First-principles data

* CuAl2 (I4/mcm), freestanding (101) thin film (t = 1.12 nm), 18 atomic layers, both faces Al-terminated and cut 0.34 Å above the next Cu layer, with 4.3 N atoms/nm² adsorbed in an ordered layer on the top face, 300 K, current along [1-1-1]: PBEsol on rescaled r²SCAN geometries (remark: not checked against measurements; partly reconstructed from the ideal cut; for the clean film: partly reconstructed from the ideal cut) ballistic conductance normalised by that of the bare film for the same transport direction 0.794
* quartz (SiO2) (P3221), Mg-Li pair (Mg(Si)–Li(i)), charge +1, spin 1, about C2 symmetry: r²SCAN on HSE06 geometries (remark: the ground state is unsure) N↑ − N↓ summed over all Li atoms 0.00 electrons, N↑ − N↓ summed over all Mg atoms -0.01 electrons, N↑ − N↓ summed over all O atoms 2.04 electrons, N↑ − N↓ summed over all Si atoms -0.04 electrons
* loss of CH3* from Al(CH3)* to leave Al* on the Rh(100) facet: r²SCAN+rVV10//rev-vdW-DF2 (remark: this method puts whole depositions too far uphill) ΔE of reaction with adsorbates at infinite separation 0.19 eV
* Br/1H-WSe2 (one Br atom, pristine free-standing monolayer), at the transition state for passing through: RPBE-D3(0) on r²SCAN+rVV10 geometries (remark: bonds of the sheet break open; new bonds form within the sheet) net spin magnetisation 1 μ_B, largest antiparallel local magnetic moment (magnitude, within the PAW sphere) 0.24 μ_B, m_max in the PAW sphere 0.24 μ_B
* In-Ga-O in the amorphous phase (In:Ga at. ratio 1:5), Ga atom (bonded to 4 O; 3.30 Å from the defect) at an O vacancy (charge 0; the missing O was bonded to 4 Ga; nearest metals Ga at 1.5 Å, Ga at 2.0 Å, Ga at 2.3 Å, Ga at 2.4 Å and Ga at 3.3 Å): HSE06 on r²SCAN geometries (remark: such values missed their lab check; a learned potential made the glass) ⁷¹Ga C_Q 27.9 MHz
* initially bare (110) surface of rutile GeO2 after exchanging 3.7 oxygen atoms per square nanometer for 2 chlorine atoms apiece, reaction O(surface) + 2 HCl(g) → 2 Cl(surface) + H2O(g), 1.07 nm² cell: HSE06//r²SCAN+rVV10 (remark: not checked against measurements; sensitive to the slab's thickness) mean differential reaction energy over the range from zero to this coverage -0.44 eV, average reaction energy from 2.8 per nm² to this coverage 0.57 eV
* AlP (space group F-43m) doped with 3.8×10²⁰ cm⁻³ O occupying 1.56% of the P sublattice, periodic array of neutral dopants, at the undoped r2SCAN lattice, site symmetry 3m, no spin-orbit coupling: TASK on r²SCAN geometries (remark: not checked against measurements) doping-induced valence band edge shift (aligned at the host cores) -0.008 eV, retained spectral weight at the valence band maximum (VBM) 95 %, projection of the VBM state onto O 0.2 %, exchange splitting of the valence band maximum (minority minus majority spin) 0.004 eV, ΔEC on doping (host-core aligned) 0.016 eV, conduction-band-edge spectral weight after doping 94 %
* the reaction Ir(CH2CHCHCH2)(Cp)* + H* → Ir(CH2CHCHCH2)* + CpH* on Ir(100): RPBE//rev-vdW-DF2 (remark: this method puts whole depositions too far uphill) ΔE of reaction with adsorbates at infinite separation -3.02 eV
* monoclinic ZrO2, substitutional Ru on the Zr site (RuZr), charge -3, spin 1/2, about C1 symmetry, nucleus: Zr with 7 O at 2.12 to 2.30 Å and 1 Ru at 2.68 Å, 2.68 Å from the atom with the most spin: HSE06 hybrid DFT (remark: hardly checked against measurements for such a metal; this charge is never the stable one; the isotropic part is numerically unsure by about 3 MHz; the isotropic part lacks core polarization) a_iso(⁹¹Zr) 0.80 MHz
* am-HfO2 with a surface OH concentration of 6.7 per nm², surface Hf atom (bonded to 6 O, and to O of the adsorbate; 1.5 Å below the adsorbate-free surface's top heavy atom) beside intact adsorbed HCHO, coverage 0.84 per nm²: r²SCAN ΔSCF on r²SCAN+rVV10 geometries (remark: its lab check passed, but had no case like this; one small patch, and a learned potential made the glass; its calibration, in a metal, may not carry over; at best metastable, as a reacted form is lower; a bond of the surface opens; less sure for a transition metal in a compound) Hf 4f7/2 core-level binding energy (CLBE, from the surface's pre-adsorption vacuum level, aligned to one measured peak) 21.42 eV
* 4H-SiC, Ti-O pair (Ti(Si)–O(i)), 4H polytype, charge +1, spin 1/2, on the quasi-cubic site of Si, about Cs symmetry, nucleus: Si with 1 O at 1.69 Å and 3 C at 1.83 to 1.86 Å, 2.67 Å from the atom with the most spin: HSE06 hybrid DFT (remark: the isotropic part lacks core polarization) eigenvalue of A(²⁹Si) closest to zero -16.1 MHz, ²⁹Si principal hyperfine coupling constant (intermediate in magnitude) -16.6 MHz, largest-magnitude principal value of the ²⁹Si hyperfine tensor -28.1 MHz
* non-crystalline Y2O3, one He atom, at one cell's bottleneck, in a ring of 3 Y and 3 O atoms, centred 1.77 Å from the nearest atom of the undisturbed glass, closest contact He to O 2.06 Å, at the transition state: r²SCAN+rVV10 (remark: a learned potential made the glass; bonds of the glass change; counted from a lower form of the glass) q_Bader(He) -0.05 e, max. glass-atom displacement 1.12 angstrom, host strain energy 0.35 eV
* beta-Si3N4 (P63/m), Al-C pair (AlSi–CSi), net spin 1 μB at charge -2 and 0 μB at charge -3: HSE06 hybrid DFT (remark: the pair isn't bound at some charges) ΔQ (-2/-3) 2.34 amu^½ Å, largest single-atom relaxation between charge states -2 and -3 0.40 angstrom
* Ga-Zn-O in the amorphous phase (Ga:Zn at. ratio 1:1), O atom (bonded to 1 Ga and 3 Zn; 3.71 Å from the defect) at an O vacancy (charge +2; the missing O was bonded to 2 Ga and 1 Zn; nearest metals Ga at 1.9 Å, Zn at 2.0 Å, Ga at 2.7 Å, Ga at 3.3 Å and Zn at 3.4 Å): LAK on r²SCAN geometries (remark: such values missed their lab check; a learned potential made the glass) oxygen-17 quadrupolar coupling C_Q 3.04 MHz
* gaseous GaMe2(SiMe3), name: dimethyl(trimethylsilyl)gallium: binary-encounter-Bethe (BEB) theory on G0W0 levels//ωB97X-D3(BJ) (remark: not checked against measurements) total electron-impact ionization cross section at 70 eV 23.7 Å², total electron-impact ionization cross section at 100 eV 22.7 Å², total electron-impact ionization cross section at 200 eV 17.7 Å², total electron-impact ionization cross section at 500 eV 10.4 Å², total electron-impact ionization cross section at 1000 eV 6.35 Å²
* amorphous Ga-Zn oxide (Ga:Zn = 1:5), Zn atom (bonded to 4 O; 3.82 Å from the defect) at interstitial H (charge -1; as H on metal; nearest metals Zn at 1.6 Å, Zn at 1.6 Å, Zn at 2.8 Å, Zn at 2.9 Å and Zn at 3.2 Å): HSE06 on r²SCAN geometries (remark: such values missed their lab check; a learned potential made the glass; usually not the lowest form at this charge; includes a lasting rearrangement of the glass) QCC C_Q for Zn-67 19.1 MHz
* HfSiO4 (I41/amd), Al-Si pair (AlSi–SiHf), charge 0, spin 1/2, about C1 symmetry, nucleus: O with 2 Si at 1.64 to 1.93 Å and 1 Hf at 2.19 Å, 2.48 Å from the atom with the most spin: r²SCAN on HSE06 geometries (remark: a lower, rearranged state exists) e²qQ/h for ¹⁷O 4.21 MHz, Voronoi atomic spin population ρ 0.015 electrons
* bare RuAl(110), ordered monolayer of the phosphonic acid C4H11O3P (R-PO(OH)2 → RPO3* + H2, R = butyl): optB88-vdW on rev-vdW-DF2 geometries (remark: not checked against measurements; r2SCAN+rVV10's magnetism here may be an artefact; a small difference, which magnifies errors; at one density or more, the molecules pull a cation off the surface, and may etch it) incremental reaction energy per added molecule (3.19 → 3.99 nm⁻², negative if exothermic) 0.8 eV
* inward diffusion of N at the stepped Ru(10-15) surface, the most weakly bound atom of an adsorbed layer of 4.9 N atoms/nm² (5 per cell), with the others left on the surface, from its most stable site on the surface to that up to 2.15 Å deep: rev-vdW-DF2 (remark: not checked against measurements; a lower route may have been missed) overall classical barrier height (ZPE excluded) 1.69 eV, ZPE(TS) − ZPE(IS) -0.02 eV, attempt frequency ν0 (T = 300 °C) 7.7e+12 s⁻¹
* initially clean Al(111) surface with F at a coverage of 3.6 × 10¹⁴ cm⁻², recoil ejection of AlF from the surface, kick along the outward normal to the group AlF as a whole, which has 3 Al-Al and 2 Al-F bonds to the surface and whose Al lies 1.57 Å below the highest atom, 0.83 nm² cell at 0 K, one trajectory after a recoil of 5.645 eV: r²SCAN molecular dynamics maximum atomic displacement in the slab as the AlF clears the surface 1.54 angstrom
* ZrSi2 (Cmcm), beryllium impurity atoms dissolved, rich limits set by the pure elements or spontaneous vacancies, ignoring other compounds: optB86b-vdW on r²SCAN geometries (remark: not checked against measurements) equilibrium Ea for interstitial diffusion from the ground-state site, Zr-rich 4.08 eV, equilibrium Ea for interstitial diffusion from the ground-state site, Si-rich 3.08 eV
* hydroxylated α-Al2O3(0001) slab carrying 15.3 bridging OH groups per square nanometre, reaction O-H* + Sn(iPr)(NMe2)3 → O-Sn(iPr)(NMe2)2* + HNMe2 (first ligand exchange), 1.37 nm² cell: rev-vdW-DF2//r²SCAN+rVV10 (remark: not checked against measurements; includes a rearrangement after desorption) desorption energy E_des of the gaseous product -0.52 eV
* borophosphosilicate glass with three B and two P to 14 Si (modelled as Si28B6P4O75), reaction P-O + H2S → P-SH + H-O of one molecule with one P-O bond, at one 1.56 Å bond picked as typical, with the attacked P bonded to 4 O, and the leaving O to 1 P and 1 Si at an angle of 134° to the bond, in the product: r²SCAN+rVV10 (remark: the glass is a bond-switching model) distance between the attacked P and the leaving O 2.88 angstrom, P–S_mol distance at the attacked P 2.06 angstrom, S(molecule)–H(transferred) distance 2.98 angstrom, O···H distance (leaving atom to transferred atom) 0.97 angstrom
* ordered Hf0.5Zr0.5O2 (Pc), C-vacancy pair (CO–VO), polar orthorhombic phase, Hf and Zr in alternate (001) planes, charge -1, spin 1/2, on the O site with 1 Hf and 2 Zr at a mean 2.11 Å and the O site with 2 Hf and 2 Zr at a mean 2.19 Å, about C1 symmetry, nucleus: Hf with 6 O at 2.09 to 2.29 Å and 1 C at 2.15 Å, 6.35 Å from the atom with the most spin: PBEsol on HSE06 geometries (remark: this charge is never the stable one; the isotropic part lacks core polarization) isotropic hyperfine coupling constant of ¹⁷⁷Hf 40.1 MHz, ¹⁷⁷Hf anisotropic hyperfine parameter b (A∥ = a + 2b) 1.45 MHz
* NO on the wurtzite ZnO (10-10) surface, bare, coverage 0.75 per nm², intact: r²SCAN+rVV10 adsorption-induced deformation energy of the surface 0.10 eV, adsorbate strain energy (distortion/interaction analysis) 0.00 eV, interaction energy (E_int) of the distorted fragments, adsorbate and surface -0.70 eV, ΔEc,nl on adsorption (nonlocal dispersion term) -0.13 eV, ΔZPE of adsorption 0.04 eV, maximum harmonic frequency of the adsorbate 1874 cm^-1
* non-crystalline Zn2SiO4, reaction Zn-O + HF → Zn-F + H-O of one molecule with one Zn-O bond, at one 2.09 Å bond picked as typical, with the attacked Zn bonded to 4 O, and the leaving O to 1 Si and 3 Zn at angles of 89°, 104° and 121° to the bond: PBE0-D3(BJ) on r²SCAN+rVV10 geometries (remark: a learned potential made the glass) calculated Γ-point band gap of the cell before the molecule is introduced 4.84 eV
* an extra W atom in amorphous LaAlO3, charge 0, mean over cells: r2SCAN meta-GGA (remark: a learned potential made the glass) QTAIM charge of W at the transition state of migration 0.54 e, N↑ − N↓ at the saddle point of migration 0.0 μ_B, closest-atom distance from W in the transition-state configuration for migration 1.86 angstrom, transition-state strain energy of the glass matrix for migration 5.12 eV
* In-Ga-O in the amorphous phase (In:Ga at. ratio 2:1), O atom (bonded to 2 In and 2 Ga; 2.84 Å from the defect) at an O vacancy holding two H (charge 0; as two H on metals; the missing O was bonded to 2 In and 2 Ga; nearest metals In at 1.9 Å, Ga at 2.1 Å, In at 2.1 Å, Ga at 2.9 Å and Ga at 3.4 Å): r2SCAN meta-GGA (remark: such values missed their lab check; a learned potential made the glass; includes a lasting rearrangement of the glass) oxygen-17 quadrupolar coupling C_Q 1.91 MHz, EFG asymmetry parameter η 0.83
* amorphous phase of In-Ga-Zn-O with 1:3:2 cation stoichiometry, O atom (bonded to 1 In and 2 Ga at 1.82 to 2.15 Å), defect-free, quenched sample 8: LAK on r²SCAN geometries (remark: such values missed their lab check; a learned potential made the glass) oxygen-17 quadrupolar coupling C_Q 4.75 MHz
* V_O with 2 H added near the interface of Al2O3 on As-terminated In0.5Ga0.5As(001), 1.0 Å into the amorphous Al2O3 from interface 1, the upper As-terminated (001) face of In0.5Ga0.5As against Al2O3: r2SCAN meta-GGA (remark: one site in one model; shallow levels aren't counted; includes a wider rearrangement of the stack) charge state stable throughout the band gap of In0.5Ga0.5As 0.00 e
* charge-compensated Ca-doped tetragonal Hf0.5Zr0.5O2 (P42/nmc) with Ca on 6.25% of cation sites and vacancies on 3.12% of O sites, clamped to the polar phase's (001) plane at 0% biaxial strain, in its own lowest orientation, one quasi-random Hf15Zr15Ca2O62 cell: r²SCAN+rVV10 (remark: the tetragonal cell is distorted, and is tetragonal only on average) Q_Bader(Hf), mean 2.73 e
* germanium (100)-(2×1) surface with one OH group and one hydrogen atom per dimer and the groups lined up on one side of the row, band of the O-H stretch of weakly hydrogen-bonded OH bonded to Ge (one mode per cell) at the reacting site after the step O-H* + HfCl4 → O-HfCl3* + HCl, 1.3 nm² cell: GGA-PBEsol (remark: not checked against measurements; the product may have lower forms; rough, from few k-points) infrared band strength per cell, summed over the two in-plane axes 780 km/mol